DFT results

eta-TiNi3 by r²SCAN → N(E) within ~0.4 eV of E_F 0.270 states/eV per atom
PdPt3Si4 (space group Cc) by r²SCAN → density 11.13 g/cm^3, mean distance to the closest neighbouring atom 2.420 angstrom, a-axis lattice constant 7.164 angstrom, unit cell dimension b 11.20 angstrom, unit-cell parameter c 6.969 angstrom, cell angle beta (conventional cell) 120.9 degrees
Ag3Al4 (space group #166) by GGA-PBEsol → mean atomic volume 16.3 Å³/atom
Ge2Te5 (space group C2/m) by GW (G₀W₀@HSE06) → calculated bandgap 0.75 eV
MgZn5S4Se2 (space group P3m1), at 1 GPa by r2SCAN+D4 → directional harmonic mean hole mass ⟨1/m_h*⟩⁻¹ 0.461 mₑ
BaCa3Sn2Sb4 (space group #5), P = 2 GPa by mBEEF → N(E) within ~0.2 eV of E_F 0.348 states/eV per atom
TlInCdGeSe4 (space group #23) by DFT-LDA → calculated bandgap 0.23 eV
ScIn6GaN8 (space group #156) by GGA-PBEsol → strong-absorption onset (α = 10 μm⁻¹) 2.155 eV, R at 589 nm 22.64 %, index of refraction n for 589 nm light 2.729, optical constant k at λ = 589 nm 0.454, index of refraction n for 193 nm light 1.989, optical constant k at λ = 193 nm 1.294
SiC (space group P3m1), +2% uniaxial strain along [1-100], other dimensions held by HSE → strong-absorption onset (α = 10 μm⁻¹) 5.692 eV, R at 589 nm 18.55 %, index of refraction n for 589 nm light 2.513, optical constant k at λ = 589 nm 0.000, index of refraction n for 193 nm light 3.671, optical constant k at λ = 193 nm 0.554; vs experiment: unstrained SiC (4H, P63mc): refractive index = 2.6
Mg5SSeTe3 (space group #160) by SCAN → calculated minimum direct band gap 2.224 eV
dinickel boride (Ni2B) (space group #140), uniaxially strained by +1% along [001] by LDA (VWN) → N(E) within ~0.2 eV of E_F 0.600 states/eV per atom
Hf4ZrS9Te (space group P3m1), +1% biaxial strain in the (0001) plane, other dimensions held by r2SCAN+D3(BJ) → mean distance to the closest neighbouring atom 2.570 angstrom, shortest bond length from S to its first coordination sphere 2.510 angstrom, d_max from S to its first coordination shell 2.572 angstrom